PBEsol gives a neutral Ti vacancy (site 2 of 3) in ZrTi5C6 in C2/m (36-atom cell, from the pure elements) a formation energy of 9.05 eV.

r2SCAN+rVV10 gives a neutral N interstitial in Pt5TlP in P4/mmm (28-atom cell, from the pure elements) (remark: doubtful: it includes the strain energy of another functional's geometry) a formation energy of 2.56 eV.

r2SCAN+SOC gives a neutral Sc interstitial in LaScC in Pmmn (36-atom cell, from the pure elements) (remark: doubtful: it includes the strain energy of another functional's geometry) a formation energy of 1.16 eV.

HSE06 gives the neutral magnesium vacancy (V_Mg) in MgPd4Sb in No. 12 (36-atom cell, from the pure elements) (remark: doubtful: it includes the strain energy of another functional's geometry) a formation energy of 2.16 eV.

rVV10 gives a neutral sulfur-on-selenium antisite (S_Se) (next to 2 Nb and 1 Pd) in PdNb2S2Se4 in No. 12 (27-atom cell, from the pure elements) a formation energy of -0.39 eV.

PET-OMat-S (machine-learned potential) predicts that a neutral Fe-on-Cr antisite in Cr2FeGaN in P4/mmm (30-atom cell, from the pure elements) has a formation energy of 0.14 eV.

PBEsol gives a neutral Sc vacancy (site 1 of 3) in Sc5NO5 in C2/m (33-atom cell, from the pure elements) a formation energy of 2.44 eV.

PET-OMat-S (machine-learned potential) predicts that the neutral platinum vacancy (V_Pt) in Sn3PtS4Se4 in No. 156 (48-atom cell, from the pure elements) (remark: doubtful: it includes the strain energy of another functional's geometry) has a formation energy of 4.31 eV.